Q: What does optB88-vdW give for NbPF in P-6m2?
A: The V/N is 16 Å³/atom.

Q: What does SevenNet-0 (machine-learned potential) give for monoclinic AlGa3O6 in Cm (-1.5% uniaxial strain along [001])?
A: The strain-induced change in total energy is 1.559 meV per atom and the applied uniaxial stress (σ > 0 for tension) is -3.152 GPa.

Task: estimate the r²SCAN result for monoclinic LuO8ScTa2 in Cm.
Answer: unit-cell parameter a 13.14 angstrom, lattice constant b 3.932 angstrom, c-axis length 6.946 angstrom, calculated density 6.862 g/cm^3, mean nearest-neighbor separation 1.952 angstrom and conventional-cell β 106.9 deg

Q: What does PBEsol+D3(BJ) give for trigonal Cd3STe5Zn3 in P3m1 (on the lattice of Hg3Zn3STe5)?
A: The calculated direct band gap is 0.572 eV.

Q: What does GGA-PBE give for a freestanding sheet of Br6SnZn (on the lattice of ZnGeBr6)?
A: The IP is 7.1 eV.

Q: What does SCAN give for orthorhombic Se in Pmc21 (at 1.5 GPa) (remark: doubtful: it includes the strain energy of another functional's geometry)?
A: The relative enthalpy ΔH vs. the P3121 polymorph is 157.0 meV per atom.

Q: What does GGA-PBE give for hexagonal BiBrCa2 in P-6m2?
A: The formation enthalpy is -1.2 eV/atom.

Task: estimate the MACE-MPA-0 (machine-learned potential) result for Hf3V2N5 in Immm.
Answer: bulk modulus B_0 226 GPa

Task: estimate the PBE+U result for tetragonal As2F12Mn in I-42d.
Answer: net magnetization 0.3 μB/atom

Q: What does SCAN give for rhombohedral AlGaO6Sc2 in R3 (at 10 GPa) (remark: doubtful)?
A: The hole effective mass (harmonic mean over directions) is 1.138 mₑ.

Task: estimate the DFT-LDA result for ScGaO3 in C2/c.
Answer: CBM effective mass 0.45 mₑ

Q: What does GGA-PBEsol give for L21 InMnNi2?
A: The net magnetization is 1.1 μB/atom.
Experimentally, InMnNi2 (Fm-3m) has a saturation moment per atom of 1.1 μB.

Task: estimate the SevenNet-l3i5 (machine-learned potential) result for RbLaSn2S6 in P4/mmm.
Answer: single-crystal elastic constant C44 16.40 GPa, VRH Poisson's ratio 0.318, aggregate compressional wave velocity V_P 4.479 km/s, isotropic aggregate V_S 2.312 km/s and Debye characteristic temperature from elastic data 261.7 K

Q: What does r²SCAN give for a sheet of GePH6F (remark: doubtful)?
A: The electron affinity (EA) is 2.5 eV.

Task: estimate the AM05 result for trigonal LuO3Y in P3m1.
Answer: hole effective mass (harmonic mean over directions) 0.832 mₑ, VRH shear modulus G 46.36 GPa, Young's modulus (Voigt–Reuss–Hill average) 126.4 GPa, single-crystal elastic constant C11 265.1 GPa and single-crystal elastic constant C12 152.7 GPa

Task: estimate the GGA-PBEsol result for tetragonal Cu3IrNb4 in P4/mmm.
Answer: DOS within ~0.2 eV of E_F 0.751 states/eV per atom

Q: What does r²SCAN give for monoclinic MnO6SeSr2 in C2/m?
A: The maximum spin magnetic moment on a single atom is 4.350 μB.

Task: estimate the CHGNet 0.3.0 (machine-learned potential) result for hexagonal CuH in P63mc (+2% biaxial strain in the (10-10) plane, other dimensions held) (remark: without LO-TO splitting).
Answer: highest phonon wavenumber at q = 0 (without LO–TO splitting) 1015 cm^-1

Q: What does GGA-PBEsol give for trigonal BGa2InN4 in P3m1?
A: The calculated E_gap is 0.8 eV.

Task: estimate the GGA-PBEsol result for orthorhombic Ag2Al4PdZn in Amm2 (-0.8% biaxial strain in the (010) plane).
Answer: V/N 16 Å³/atom

Q: What does SCAN give for β-Ti3Au in Pm-3n?
A: The DOS within ~0.2 eV of E_F is 0.866 states/eV per atom.

Task: estimate the DFT-LDA result for GeBi4Te7 in P-3m1.
Answer: V/N 31 Å³/atom

Task: estimate the r2SCAN+rVV10 result for TaNbP2 in Pm.
Answer: DOS within ~0.4 eV of E_F 0.442 states/eV per atom

Q: What does GGA-PBEsol give for tetragonal Ag4O4V in I-4?
A: The formation enthalpy is -1.0 eV/atom.